## C10H14N2NiO6 [P21, no. 4]
r²SCAN+rVV10 results
hole effective mass at 3° from the normal to the ab plane: 5.1 mₑ
hole effective mass along the b axis: 18 mₑ
effective mass of holes at 3° to the a-axis: 29 mₑ

## HfV(PO4)3 [R3c, no. 161]
DFT-r2SCAN results
m_h (∥ ab): 6.6 mₑ
hole effective mass along [001]: 5.1 mₑ

## Sr2HgO2I2 [C2/m]
r²SCAN+rVV10 results
effective mass of holes in a direction inclined at 12° to [101]: 1.7 mₑ
m_h* perpendicular to that direction: 0.85 mₑ

## YScS2Br2 [Pmm2]
r²SCAN+rVV10 results
hole effective mass along the b axis: 0.52 mₑ
a-axis hole effective mass: 0.65 mₑ
hole effective mass along [001]: 6.8 mₑ

## LaUMoO6 [P-31c, no. 163]
r²SCAN+U results
m_h (∥ ab): 8.1 mₑ
hole effective mass along [001]: 12 mₑ

## NaRaPO4 [P3m1]
DFT-r2SCAN results
m_h (∥ ab): 2.4 mₑ
hole effective mass along [001]: 29 mₑ

## Rb2GeS3 [C2/m, no. 12]
r²SCAN+rVV10 results
hole effective mass along the b axis: 2.1 mₑ
hole effective mass at 4° from the normal to the ab plane: 3.2 mₑ
effective mass of holes at 4° to the a-axis: 6.1 mₑ

## MgCoSiO4 [Pnma, no. 62]
r²SCAN+U results
hole effective mass along the b axis: 1.7 mₑ
hole effective mass along [001]: 4.0 mₑ
a-axis hole effective mass: 14 mₑ